Computed values

Formula  Space group  Method  Result
orthorhombic CaMg4Ag2  #65  DFT-r2SCAN  ε2 at 0.5 eV excluding the intraband (Drude) term 102; ε2 at 0.75 eV excluding the intraband (Drude) term 45; ε2 at 1 eV excluding the intraband (Drude) term 24; ε2 at 1.25 eV excluding the intraband (Drude) term 16; ε2 at 1.5 eV excluding the intraband (Drude) term 11; ε2 at 2 eV excluding the intraband (Drude) term 7.8
cubic CoRuAlGe  #216  DFT-r2SCAN  unscreened Drude plasma energy 4.09 eV; energy of the lowest-lying plasmon 20.50 eV; opaque-surface solar absorptance α_sol 48 %; daylight transmittance of a 10 nm film 26 %; mean interband ε″ (800–2500 nm) 25